At the r2SCAN molecular dynamics level, the recoil ejection of GeCl from the surface of Ge(100)-(2×1), with one Cl on each dimer atom (kick along the outward normal to the group GeCl as a whole, which has 3 Ge-Ge bonds to the surface and whose Ge lies 2.03 Å below the highest atom, 1.28 nm² cell at 0 K, one trajectory after a recoil of 6.496 eV) shows a z(15.89 fs) − z(0) for GeCl of 0.530 Å, a z(32.88 fs) − z(0) for GeCl of 1.03 Å, a z(52.23 fs) − z(0) for GeCl of 1.50 Å, a z(79.9 fs) − z(0) for GeCl of 2.07 Å, a z(106.51 fs) − z(0) for GeCl of 2.57 Å and a z(133.06 fs) − z(0) for GeCl of 3.00 Å.

At the harmonic transition-state theory on RPBE//rev-vdW-DF2 level, the reaction CH₃NC(CH₃)NCH₂* + O* → CH₃NC(CH₃)NCH* + OH* on the Ir(111) surface shows a log10 of the forward rate constant in s⁻¹ at 200 °C, per site at unit coverages of 0.4, a log10 of the forward rate constant in s⁻¹ at 300 °C, per site at unit coverages of 2.6, a log10 of the forward rate constant in s⁻¹ at 400 °C, per site at unit coverages of 4.2 and a log10 of the reverse rate coefficient in s⁻¹ per surface site at 300 °C, for unit coverages of the reacting species of 5.3.

According to transition-state theory on r2SCAN+rVV10 with rev-vdW-DF2's prefactor, a lone Sn atom on otherwise adsorbate-free θ-TaN(0001) with Ta as the outermost layer (remark: this method missed its lab check on barriers; the program warned about an electronic state; the slab's magnetism may be an artefact) has a k_hop per path along the easiest direction (T = 25 °C) of 1.2e+09 s⁻¹, a k_hop per path along the easiest direction (T = 100 °C) of 5.4e+09 s⁻¹, a k_hop per path along the easiest direction (T = 250 °C) of 2.8e+10 s⁻¹ and a k_hop per path along the easiest direction (T = 400 °C) of 7.1e+10 s⁻¹.

According to r2SCAN+rVV10, wurtzite-type ZnO with magnesium substituted on 33.3% of the cation sites ((0001) film at +3% biaxial strain, one quasi-random Zn32Mg16O48 cell) (remark: this method missed its lab check) has an optical dielectric constant normal to the c-axis of 3.71 and a high-frequency dielectric constant parallel to the c axis of 3.75.

According to r2SCAN + defect scattering theory, a Ta antisite on the Al site (Ta_Al) in tantalum trialuminide (Al₃Ta) (I4/mmm, #139) (the 4d Al site, D022 structure) (remark: not checked against measurements; only the initial slope, as a whole at.% may add far less; may not be converged with the cell's size; spin-orbit coupling would change it) has an average residual resistivity per at.% over crystal directions, dilute limit of 74.8 μΩ cm per at.%, a Δρ0,a/c in the dilute limit of 63.9 μΩ cm per at.% and an out-of-plane (c-axis) residual resistivity per at.%, dilute limit of 96.7 μΩ cm per at.%.

At the ωB97X-D3(BJ) level, gaseous Mn(MeCp) (name: (methylcyclopentadienyl)manganese) shows a shortest center-to-ligand Mn-C distance of 2.384 Å and a longest Mn(center)–C(ligand) distance of 2.402 Å.

According to r2SCAN+rVV10, the zinc-blende phase of GaN in which beryllium substitutes for 2.08% of the cations and oxygen for 2.08% of the anions (stress-free, one quasi-random Ga47BeN47O cell) has a volume per cation of 22.48 Å³.

At the HSE06 on r2SCAN geometries level, an O atom (bonded to 2 In and 2 Zn; 3.83 Å from the defect) at an O vacancy holding two H (charge 0; as two H on metals; the missing O was bonded to 2 In and 1 Ga; nearest metals Ga at 1.8 Å, In at 2.3 Å, Zn at 2.8 Å, In at 2.9 Å and Zn at 3.5 Å) in a-InGaZnO₄ (cooling rate 270 K/ps) (remark: such values missed their lab check; a learned potential made the glass; includes a lasting rearrangement of the glass) shows an oxygen-17 quadrupolar coupling C_Q of 1.72 MHz.

According to rev-vdW-DF2//r2SCAN+rVV10, the etch reaction Co(s) + PF3(g) → Co(PF3)(g) of crystalline Co (P63/mmc) (remark: only r2SCAN+rVV10 has a lab check's verdict; another spin state is close in energy) has a ΔE_rxn per atom removed (overall reaction) of 3.68 eV.

At the HSE06 ΔSCF on r2SCAN+rVV10 geometries level, a surface O atom (bonded to 2 H and Hf; donating an H bond to O; 0.4 Å above the adsorbate-free surface's top heavy atom) beside reacted BuPO3H2 (split into C4H10O3P (on Hf) and H (on O)) on OH-terminated m-HfO₂(-111) (terminal OH: 2.3 nm⁻², bridging OH: 2.3 nm⁻²) (coverage 0.76 per nm²) (remark: its lab check passed, but had no case like this; other products may be lower) shows an O 1s core-level binding energy (CLBE, from the surface's pre-adsorption vacuum level, aligned to one measured peak) of 538.55 eV and an EB(O 1s) − EB(substrate O 1s) of 3.35 eV.

At the DD-RSH-CAM level, the H interstitial (Hᵢ) in 2H-tungsten diselenide (remark: not checked against measurements) shows a ZPL (h⁺ capture at q = 0) of 1.14 eV, a Franck-Condon shift dFC for capture of a hole by a center of charge 0 of 0.28 eV, a mean energy of the phonons coupled to hole capture by a centre of charge 0 of 34 meV, a lower bound on the HR factor for hole capture at charge 0 of 8.3, a classical activation energy for non-radiative capture of a hole by the defect with charge 0 of 0.66 eV and a free-to-bound emission peak (radiative hole capture, initial q = 0) of 0.86 eV.

At the RPBE//rev-vdW-DF2 level, CO on W(110) (1.14 nm² cell) (remark: a forced packing, past saturation; lies above a mixture of thinner and denser layers in rev-vdW-DF2) shows an average chemisorption or physisorption energy per adsorbate at 15.8 per nm², negative if bound of -0.70 eV.

At the r2SCAN on r2SCAN+rVV10 geometries level, the adsorbed product of the step O-H* + ZrCp(NMe2)3 → O-Zr(C5H5)(NMe2)2* + HNMe2 on α-cristobalite SiO2(101) with 4.9 single silanols per nm² (coverage 0.61 per nm²) (remark: the product may have lower forms) shows a ΔE_vac (adsorbate-covered minus adsorbate-free surface) of -0.66 eV.

According to RPBE//rev-vdW-DF2, the reaction Ru(tmm)(CO)3(g) + 2 SiH3Cl(g) → RuSi(s) + SiCl2(g) + 2 C2H4(g) + 3 CO(g) + 2 H2(g) (tmm: trimethylenemethane) (remark: this method missed its lab check, putting depositions too far uphill) has a ZPE-uncorrected reaction energy (electronic energies only) of 2.27 eV, a Gibbs free energy of reaction at 200 °C and 1 bar partial pressure of each gas of -1.33 eV, a Gibbs free energy of reaction at 300 °C and 1 bar partial pressure of each gas of -2.03 eV and a Gibbs free energy of reaction at 400 °C and 1 bar partial pressure of each gas of -2.73 eV.

According to r2SCAN ΔSCF, an O atom (neighbours Zn at 1.99 Å (which has 5 O), Zn at 2.00 Å (4 O), Zn at 2.01 Å (4 O), In at 2.15 Å (5 O); 2.54 Å from the defect) at interstitial H (charge -1; as H on metal; nearest metals Zn at 1.6 Å, Zn at 1.8 Å, Zn at 2.3 Å, Zn at 3.1 Å and In at 3.3 Å) in a-In-Zn-O (cation ratio In:Zn = 1:2) (remark: not checked against measurements; a learned potential made the glass; usually not the lowest form at this charge; includes a lasting rearrangement of the glass; without the cell's charged background, about 0.2 eV higher per unit of positive charge) has an O 1s BE shift vs. mean O BE of the defect-free film of -0.43 eV.

According to HSE06+rVV10 on r2SCAN+rVV10 geometries, 1T-PtS₂ monolayer, free-standing, with adjacent upper-face and lower-face S vacancies at minimum separation and one Sb atom (where it lands, in a periodic sheet of 46 atoms) has a HOMO level, with the atom-side vacuum level as zero of -6.30 eV and a LUMO energy relative to the vacuum level on the atom's side of -5.67 eV.

At the harmonic transition-state theory on optB88-vdW//rev-vdW-DF2 level, SiHCl₃(a) → SiCl₃(a) + H(a) on CoSi(100)-Co/Si (remark: the same calculation in rev-vdW-DF2 missed its lab check on barriers; a pose with a barely broken bond is lower; it probably has a faster way to split; an earlier saddle may be higher; further bonds break past the saddle) shows a base-10 logarithm of the forward reaction rate constant in s⁻¹ at 200 °C of 11.7, a base-10 logarithm of the forward reaction rate constant in s⁻¹ at 300 °C of 11.9 and a base-10 logarithm of the forward reaction rate constant in s⁻¹ at 400 °C of 12.0.

At the transition-state theory on r2SCAN+rVV10 level, the reaction O-H* + Ru(tmm)(CO)3 → O-Ru(CO)3(tmm·H)* (Ru(tmm)(CO)3 = tricarbonyl(trimethylenemethane)ruthenium) at a full inhibitor layer of acetic acid (bound by AcOH + OH* → C2H3O2* + H2O; 3.9 per nm²), less one molecule per cell, on amorphous Ta₂O₅ surface bearing 4.7 OH groups per nm² (1.27 nm² cell, gas at 10 Pa) (remark: not checked against measurements; one patch of a glass that a learned potential made; the slab has a lower form; with estimated vibrations) shows an Arrhenius activation energy of the reaction from the adsorbed state at 250 °C of 1.05 eV, a log10(A / s⁻¹) for the reaction from the adsorbed state at 250 °C of 12.7, a log10 of the rate constant from the adsorbed state in s⁻¹ at 250 °C of 2.6, a base-10 logarithm of the reverse rate coefficient in s⁻¹ at 250 °C of 6.9 and a lg(rf / s⁻¹) per site, reverse reaction excluded, T = 250 °C of -0.7.

According to LAK on r2SCAN geometries, an O atom (bonded to 1 In and 2 Ga at 1.87 to 2.24 Å) in a-In-Ga-O (cation ratio In:Ga = 1:1) (defect-free, quenched sample 3) (remark: such values missed their lab check; a learned potential made the glass) has an oxygen-17 quadrupolar coupling C_Q of 5.16 MHz.

At the RPBE//rev-vdW-DF2 level, the reaction Rh(C2H4)2(acac)(g) → Rh(s) + 2 C2H4(g) + 3/2 C2H2(g) + 2 CO(g) + 2 H2(g) (acac: acetylacetonate) (remark: this method missed its lab check, putting depositions too far uphill) shows a ZPE-uncorrected reaction energy (electronic energies only) of 5.82 eV, a Gibbs free energy of reaction at 200 °C and 1 bar partial pressure of each gas of 0.39 eV, a Gibbs free energy of reaction at 300 °C and 1 bar partial pressure of each gas of -0.57 eV and a Gibbs free energy of reaction at 400 °C and 1 bar partial pressure of each gas of -1.53 eV.

At the ωB97M-V/SMD//B3LYP-D4 level, the initial intermediate in aqueous-phase Si–Ge bond breaking by HF in the Si(SiH₃)₂(OH)–GeH₃ cluster model of SiGe (3 further explicit waters, etchant at 1 mol/L, associative path; at this point: adduct) shows a bond order (Wiberg) of the Si–Ge linkage to the departing fragment of 0.69, an IAO partial charge of the central Si of 0.83 e, an IAO charge q(Ge) of the leaving atom of -0.06 e and a Wiberg bond order of the new Si–F bond of 0.38.

At the HSE06-D3(BJ)//r2SCAN+rVV10 level, the reaction N-SiH2Cl* + NH2 → N-SiHCl* + NH3 (hydrogen abstraction by a radical; following N-H* + SiH2Cl2 → N-SiH2Cl* + HCl; the grafted Si is bonded to one NH of the surface) on β-Si3N4(0001) with 6.0 NH2 and 6.0 NH per nm² (1.50 nm² cell) (remark: not checked against measurements; no other adsorption site was searched) shows an initial-state adsorption energy ΔE_ads (negative if energetically favourable) of -0.22 eV.

According to r2SCAN+rVV10, HCl adsorbed on bare ZrN(100) (coverage 0.73 per nm², reacted: split into Cl (on Zr) and H (on Zr), 1 Cl-H bond opened) (remark: the program warned about an electronic state) has a non-local van der Waals contribution to the adsorption energy of -0.09 eV.

According to r2SCAN+rVV10, Rh_6 cluster on the clean RuO₂(110) surface (lowest form found, unreacted with the surface) (remark: this method missed its lab check; the slab's magnetism may be an artefact) has an Eb/n relative to isolated adatoms (positive = attractive) of 1.12 eV, an energy cost of splitting off one atom as an isolated adatom of 0.89 eV, an energy per atom above the bulk-metal reference of 1.42 eV, an energy released per atom on forming the adsorbed cluster from free gas-phase atoms (positive if exothermic) of 4.37 eV, an energy cost of dividing into two surface-bound clusters with 4 and 2 atoms of 1.63 eV and an energy cost of dividing into two surface-bound clusters with 3 and 3 atoms of 1.65 eV.

At the HSE06 level, Hf substituting for La (Hf_La) in A-type lanthana (in its lowest form at each charge) (remark: not checked against measurements) shows a change in charged-state formation energy at EF = VBM, q = +1, hydrostatic ΔV/V = -1.5% of -13 meV, a change in charged-state formation energy at EF = VBM, q = +1, hydrostatic ΔV/V = +1.5% of -7 meV, a formation energy at -2% (001) biaxial strain relative to the unstrained crystal, charge state +1, Fermi level at the valence band maximum of -286 meV, a formation energy at +2% (001) biaxial strain relative to the unstrained crystal, charge state +1, Fermi level at the valence band maximum of 268 meV, a strain-induced shift in formation energy for the lowest-energy defect orientation, uniaxial stress along [100], -1% strain, q = +1, EF = E_VBM of 0 meV and a strain-induced shift in formation energy for the lowest-energy defect orientation, uniaxial stress along [100], +1% strain, q = +1, EF = E_VBM of 25 meV.

According to TASK on r2SCAN geometries, SnO₂ (tetragonal, P42/mnm) with 4.17% W occupancy of the Sn site (1.1×10²¹ cm⁻³) (periodic array of neutral dopants, at the undoped r2SCAN lattice, no spin-orbit coupling) (remark: the same calculation in HSE06 missed its lab check; dopant states pin the Fermi level, so the carrier count is an estimate) has a height of the Fermi level above the valence band top of 3.488 eV, a doping-induced increase in optical bandgap of 0.951 eV, an electron Drude effective mass of 0.362 m₀ and a plasma energy Ep without background dielectric screening of 1.37 eV.

According to transition-state theory on CCSD(T)//PBE0-D3(BJ), the gas-phase reaction TeEt2 + NH3 → TeEt(NH2) + C2H6 (remark: not checked against measurements; the barrier from the reactants' complex may be much higher) has a log10 of the rate per molecule in s⁻¹ at a co-reactant partial pressure of 100 Pa and 200 °C of -29.5, a log10 of the rate per molecule in s⁻¹ at a co-reactant partial pressure of 100 Pa and 300 °C of -23.8 and a log10 of the rate per molecule in s⁻¹ at a co-reactant partial pressure of 100 Pa and 400 °C of -19.8.

At the B3LYP-D4/C-PCM with no outer waters level, [ReO₃Cl(OH)(H₂O)]− in water (distorted octahedral, singlet) shows an internuclear distance between the most positively charged H and the O bonded to it of 0.972 Å, a zero-point vibrational energy of 127.7 kJ mol⁻¹ and a number of atoms directly bonded to the rhenium atom of 6.

According to r²SCAN, H_i in a supercell of amorphous Al₂O₃ between TiN(001) electrode slabs (3.6 Å inside the electrode from interface 2, 8.6×10¹³ per cm²) (remark: one site in one model; not checked against measurements) has a ΔEf at the gate-electrode Fermi level, H₂ molecules as reference of 2.42 eV.

At the LAK level, V₃B₄ (Immm, #71) (remark: not checked against measurements) shows a spin-summed Fermi surface area of 32.4 Å⁻², an average Fermi velocity of 4.79 ×10⁵ m/s and a Fermi-level DOS per atom of 0.374 states/(eV atom).

At the HSE06 on r2SCAN geometries level, an extra Ca atom in hydrogenated amorphous silicon carbide (SiC:H) with 42% H (charge 0, mean over cells' lowest sites) (remark: not checked against measurements; the glass is a bond-switching model; the glass settled further in some cells) shows a solution energy relative to a free calcium atom of -1.57 eV.

According to r2SCAN+rVV10//rev-vdW-DF2, the (10-12) surface of NbSi2 (P6422) (outer planes as cut: Si/NbSi/Nb/NbSi at depths of 0.0/0.4/0.8/1.3 Å) (remark: not checked against measurements) has a work function Φ of 4.27 eV. Experimentally, NbSi2 (P6222) has a work function of 4.18 eV (298 K).